Calculated properties

Co3InSn2 in P4mm by SCAN+rVV10 (remark: doubtful: it includes the strain energy of another functional's geometry) -> E_form 0.15 eV per atom
PbHg4S3Se2 in I4mm by WC (remark: doubtful: it includes the strain energy of another functional's geometry) -> E_form -0.29 eV per atom
SrCa2MoN4 in Pmn21 by PET-MAD-S 1.6 (machine-learned potential) -> E_form -1.18 eV per atom
HfTiAg in I4mm by RPA@PBEsol (remark: doubtful: it includes the strain energy of another functional's geometry) -> E_form -0.07 eV per atom
Sr2Mg2ZnCu3Si4 in Cm by PBEsol+D3 (remark: doubtful: it includes the strain energy of another functional's geometry) -> E_form -0.30 eV per atom
In4Ga3P6Sb in R3m by GGA-PBEsol -> E_form -0.21 eV per atom
SnZrO3 in P4mm by MACE-MPA-0+D3(BJ) (machine-learned potential) -> E_form -2.59 eV per atom
Fe3MnPtNi7 in Pmmm by GGA-PBEsol -> E_form -0.07 eV per atom
titanium monotelluride (TiTe) in Cmcm by r²SCAN (remark: doubtful: it includes the strain energy of another functional's geometry) -> E_form -0.67 eV per atom
HfZrS2Se2 in C2/m by optB88-vdW -> E_form -1.70 eV per atom
C10H4Cl2N4Se4 in P21/c by r²SCAN+D3(BJ) -> E_form 0.12 eV per atom
TiNiGeSi in Pmn21 by GGA-PBEsol -> E_form -0.48 eV per atom